Computed values

At the HSE06-D3(BJ) on r²SCAN+rVV10 geometries level, one N<sub>2</sub> molecule on unsupported graphene with a divacancy whose 4 dangling-bond sites are occupied by N in place of C (remark: r2SCAN+rVV10 missed its lab check on the few such cases measured; the gas bonds to the opening on its way, and may stay there; the molecule splits and forms again on the way; partly strain, at r2SCAN+rVV10's lattice constant) shows a potential energy at the permeation saddle point relative to infinite gas–sheet separation of 5.59 eV and an activation energy for permeation from the physisorbed state of 5.75 eV.
At the HSE06-D3(BJ) on r²SCAN+rVV10 geometries level, one Xe atom on free-standing monolayer h-BN with a 13-atom hole (the three rings about one B) whose 9 rim atoms each carry one H (remark: r2SCAN+rVV10 missed its lab check on the few such cases measured; partly strain, at r2SCAN+rVV10's lattice constant; only a gas that has settled in a well meets a barrier) shows a potential energy at the permeation saddle point relative to infinite gas–sheet separation of -0.146 eV.